First-principles data

At the optB88-vdW//rev-vdW-DF2 level, the dissociation of adsorbed CHNH2 into adsorbed CHNH and H on the Co/Si-terminated CoSi(100) surface (remark: not checked against measurements) shows a ΔE_rxn (species adsorbed separately) of 0.19 eV.